First-principles data

At the PET-OMAD-S (machine-learned potential) level, tetragonal Ge2Si [I41/amd] shows a C44 of 53.32 GPa, a ν_VRH of 0.249, an empirically estimated Vickers hardness of 6.496 GPa, a longitudinal wave velocity of the polycrystalline aggregate of 5.398 km s⁻¹, a polycrystalline transverse sound velocity of 3.119 km s⁻¹ and a Debye temperature derived from elastic moduli of 369.6 K.